Simulation summary

Mn$_{3}$TlO$_{6}$ (space group C2/m) by r2SCAN+rVV10 => rigidity modulus 24 GPa, elastic modulus (E) 64 GPa
BaTb₂NiO₅ (space group Immm) by r2SCAN+rVV10 => rigidity modulus 78 GPa, elastic modulus (E) 200 GPa